DFT results

Q: What does r2SCAN give for Ba11Au12Bi12 (P6322) (remark: with spin-orbit coupling)?
A: The decomposition energy (negative if stable) is 31 meV atom⁻¹.

Task: estimate the r2SCAN result for Sc2WO6 (Pbcn, orthorhombic).
Answer: density 5.91 g/cc, decomposition energy (negative if stable) -6 meV atom⁻¹ and cohesive energy (E_coh) 6.88 eV atom⁻¹

Task: estimate the r2SCAN+rVV10 result for ZnGaAsTe (Pmn21, orthorhombic).
Answer: shear modulus 34 GPa and modulus of elasticity in tension 87 GPa

Q: What does r2SCAN give for KHf2Ta3N6 (P-6m2, hexagonal)?
A: The E_f is -1.3 eV atom⁻¹.

Task: estimate the r2SCAN result for LiMn2Pt5 (Cmmm).
Answer: magnetic moment 0.0 Bohr magnetons per atom

Q: What does r2SCAN give for the (110) surface of Y2Po2O7 (Fd-3m, cubic) (remark: perhaps lowered by a distortion)?
A: The specific surface energy is 0.7 J/m2.

Task: estimate the r2SCAN result for the (100) surface of Mg2Ti3Se8 (P213, cubic).
Answer: specific surface energy 0.2 J/m2

Q: What does r2SCAN+rVV10 give for RbY7Te20 (Cm, monoclinic)?
A: The volume is 31 Å3/atom.